First-principles data

A surface Al atom (bonded to 5 O; 1.9 Å below the adsorbate-free surface's top heavy atom) beside intact adsorbed AlMe2(OiPr) on OH-terminated amorphous Al2O3 (7.2 OH nm⁻²) (coverage 0.90 per nm²) was studied in HSE06 ΔSCF on r2SCAN+rVV10 geometries (remark: its lab check passed, but had no case like this; one small patch, and a learned potential made the glass; the surface is metastable, as it has a lower form; a bond of the surface opens), where its core-level Al 2p3/2 binding-energy shift (relative to the substrate's own line) equals 0.67 eV.

Within r2SCAN ΔSCF on r2SCAN+rVV10 geometries, a surface Al atom (bonded to 6 Ru and Al, and to N of the adsorbate; level with the adsorbate-free surface's top heavy atom) beside reacted NF3 (split into N (on Al and Ru) and 3 × F (on Al and Ru)) on bare RuAl (110) substrate (coverage 1.00 per nm²) (remark: its lab check passed, but had no case like this; other products may be lower) is found to have a core-level Al 2p3/2 binding-energy shift (relative to the substrate's own line) of 0.60 eV, an initial-state part of the Al 2p3/2 shift (relative to the substrate's own line) of 0.73 eV and a final-state (screening) part of the Al 2p3/2 shift (relative to the substrate's own line) of -0.13 eV.

Within HSE06 ΔSCF on r2SCAN+rVV10 geometries, a surface Al atom (bonded to 3 N, and to Cl of the adsorbate; level with the adsorbate-free surface's top heavy atom) beside reacted SiH2Cl2 (split into ClH2Si (on Al and N) and Cl (on Al)) on bare AlN (10-10) substrate (coverage 1.08 per nm²) (remark: its lab check passed, but had no case like this; other products may be lower) is found to have a core-level Al 2p3/2 binding-energy shift (relative to the substrate's own line) of 1.28 eV.